C₁₀H₉CdNO₈ in #2; r2SCAN+rVV10; m_e* (12° from [001]) 9.5 mₑ; electron effective mass along a direction 11° from [100] 19 mₑ